Computed values

Formula & Space group & Theory & Electron effective mass [m_0] \\
\hline
ScGaLi$_2$O$_4$ & No. 82 & TASK & 0.66 \\
Cd$_4$SSe$_2$Te & No. 82 & DFT-PBEsol & 0.06 \\